Computed values

| Formula | System | Theory | Remark | Result |
|---|---|---|---|---|
| amorphous In-Zn oxide (In:Zn = 1:2) | O atom (bonded to 4 Zn; 2.55 Å from the defect) at an O vacancy (charge +2; the missing O was bonded to 1 In and 3 Zn; nearest metals Zn at 1.9 Å, Zn at 2.3 Å, In at 2.3 Å, Zn at 2.6 Å and Zn at 2.9 Å) | DFT-r2SCAN | not checked against measurements; a learned potential made the glass; without the cell's charged background, about 0.2 eV higher per unit of positive charge; with the core hole its sign may differ | ΔEB(O 1s, initial state) with respect to the pristine-film O average -0.02 eV; initial-state ΔBE(O 1s) vs. the same atom without the defect 0.14 eV |
| Al-site-doped AlSb (F-43m) with 2.7×10²⁰ C atoms per cm³ (1.56% of that sublattice) | neutral dopants in a periodic supercell, undoped r2SCAN+rVV10 lattice parameters | DFT-r2SCAN | not checked against measurements | mean lattice strain Δa/a on cell relaxation -0.230 %; solute lattice expansion coefficient (linear strain per solute number density) -8.59 Å^3; calculated band gap change due to dopant-induced lattice strain alone -0.009 eV |
| Cl-covered monoclinic HfO2(-111), 9.2 Cl atoms/nm² | top Hf atom (originally bonded to 4 O and 3 Cl) carrying 3 OiPr (the surface has 3 Cl fewer), 1.31 nm² surface cell | r2SCAN+rVV10 | includes the strain of a crowded layer | Bader charge of the Hf atom 2.63 e; overall QTAIM (Bader) charge of the ligands -1.83 e; outward relaxation of the Hf atom 2.46 Å; bond length from the Hf atom to its nearest bonded surface atom 2.10 Å; number of bonds still linking the Hf atom to the surface 3 |
| a-In-Ga-O (cation ratio In:Ga = 1:5) | O atom (neighbours Ga at 1.77 Å (which has 4 O), Ga at 1.82 Å (3 O); 2.96 Å from the defect) at an O vacancy (charge 0; the missing O was bonded to 3 Ga; nearest metals Ga at 1.5 Å, Ga at 1.5 Å, Ga at 3.4 Å, Ga at 3.7 Å and Ga at 3.7 Å) | r2SCAN with a full core hole | such values missed their lab check; a learned potential made the glass; includes a lasting rearrangement of the glass | shift in the O K-edge absorption threshold with respect to the same atom without the defect -0.68 eV; O K-edge absorption centroid shift relative to the same atom without the defect 0.02 eV |
| H3O⁺-assisted hydrolysis of Si(CH3)3–OH (a cluster mimicking low-k organosilica) at the Si–O bond in water | direct reaction in 1 M etchant without forming an adduct, 3 extra explicit solvent waters | DLPNO-CCSD(T)/CBS//B3LYP-D4 plus ωB97M-V/SMD solvation | this method missed its lab check; probably too high, as the hydronium must stay beside the bond | ΔG of the reactant complex vs. separated reactants (25 °C) 33.5 kJ mol⁻¹; Gibbs energy of the transition state relative to the separated reactants (Si-O forms and Si-O breaks, 25 °C) 71.1 kJ/mol |
| 4-atom Ta cluster on bare β-Si3N4(0001) | most stable isomer lying flat on the surface | r2SCAN+rVV10 | the surface is metastable, as it has a lower form | closest Ta···Ta contact within the cluster 2.51 Å; d_min to surface N 1.96 Å; Σq_Bader over the cluster atoms 4.52 e; Σm_Hirshfeld over the cluster atoms (spin only) 3.7 μB; cluster/support interaction energy with the isolated cluster kept at its adsorbed geometry (positive for attraction) 23.94 eV |
| Al(CH3CH(CH2)CH3)Cl* → AlCl* + CH3CH(CH2)CH3* on the Al-terminated D0_23-ZrAl3(110) surface | - | rev-vdW-DF2 | this method puts whole depositions too far uphill | surface reaction energy ΔE, each adsorbate in its own cell 0.42 eV |
| lone Co adatom at a square-microfaceted A step on Au(111) | - | transition-state theory on PBEsol with r2SCAN+rVV10's prefactor | the same calculation in r2SCAN+rVV10 missed its lab check on barriers | hop frequency per pathway on the terrace at 25 °C 2.3e+10 s⁻¹; hop frequency per pathway on the terrace at 100 °C 5.5e+10 s⁻¹ |
| amorphous In2O3 | In atom (bonded to 6 O; to 5 O without the defect; 3.51 Å from the defect) at an O vacancy holding one H (charge +1; as H on metal; the missing O was bonded to 3 In; nearest metals In at 2.1 Å, In at 2.2 Å, In at 2.3 Å, In at 3.1 Å and In at 3.2 Å) | HSE06 on r2SCAN geometries | such values missed their lab check, which had only other elements; a learned potential made the glass | quadrupole coupling constant C_Q of ¹¹⁵In 300 MHz |
| Si-H oxidation in Si(SiH3)2F-H by H2O2 with F⁻ in water (Si cluster model) | stepwise oxidation mechanism, with 3 additional explicit waters, etchant as a preformed complex at 1 M | LC-ωPBE-D3(BJ)/SMD//B3LYP-D4 | this method missed its lab check | overall free-energy barrier ΔG‡ (25 °C, largest climb from the reactants or any earlier minimum, even an off-pathway one) 99.0 kJ mol⁻¹; log10 of the pseudo-first-order Eyring rate constant per bond in s⁻¹ at 25 °C and 1 mol/L preassociated etchant -4.5 |
| oxygen vacancy near the interface between amorphous Al2O3 and ZnO(11-20) | d = 5.6 Å from interface 2 into ZnO, NN: 4 Zn | TASK | one site in one model; the same calculation in HSE06 missed its lab check | Et − Ev (+2/0), ZnO 0.56 eV |
| hydroxylated hexagonal La2O3(0001) (10.0 OH/nm²) | surface O atom (bonded to H and 2 La, and to Zr of the adsorbate; level with the adsorbate-free surface's top heavy atom) beside the adsorbed product of the step O-H* + O-Zr(NEtMe)3* → (O)2Zr(NEtMe)2* + HNEtMe (earlier: Zr(NEtMe)4 binds at O-H and loses NEtMe as HNEtMe), surface coverage 0.83 nm⁻² | r2SCAN ΔSCF on r2SCAN+rVV10 geometries | its lab check passed, but had no case like this; one of several forms of this termination; the surface is metastable, as it has a lower form; the product may have lower forms; a little less sure, as it converged slowly | EB(O 1s) (adsorbate-free surface E_vac = 0, calibrated to one experimental line) 534.81 eV |